Calculated properties

Formula; Case; Method; Remark; Initial-state ΔBE(O 1s) vs. the O mean in the defect-free film [eV]; O 1s BE shift (initial state only, same atom, defective minus pristine) [eV]
amorphous In₂O₃ (a-In₂O₃); "O atom (bonded to 3 In; 1.76 Å from the defect) at interstitial H (charge -1; as a hydroxyl; nearest metals In at 2.4 Å, In at 2.6 Å, In at 2.6 Å, In at 2.9 Å and In at 2.9 Å)"; DFT-r2SCAN; "not checked against measurements; a learned potential made the glass; it may ionize in a larger cell; metals trap two of the electrons, and in HSE06 such forms are almost never as stable as charge +1; includes a lasting rearrangement of the glass; without the cell's charged background, about 0.2 eV higher per unit of positive charge; with the core hole its sign may differ"; -0.26; -0.21
amorphous 3:1:1 indium-gallium-zinc oxide; "O atom (bonded to 4 In; 2.95 Å from the defect) at an O vacancy with one H 3.4 Å away (charge -1; as H on metal; the missing O was bonded to 2 In, 1 Ga and 1 Zn; the metals nearest to the vacant site are In at 1.9 Å, In at 1.9 Å, In at 2.5 Å, Zn at 2.5 Å and Ga at 3.3 Å)"; DFT-r2SCAN; "not checked against measurements; a learned potential made the glass; metals trap two of the electrons, and in HSE06 such forms are almost never as stable as charge +1; without the cell's charged background, about 0.2 eV higher per unit of positive charge; with the core hole its sign may differ"; 0.54; 0.04